Calculated properties

Compound & Space group & Method & Formation energy [eV/atom] \\
\hline
Na4ScPu3S8 & R-3m & DFT (r2SCAN) & -1.95 \\
MgH10As4O16 & P-1 & r2SCAN+rVV10 & -1.33 \\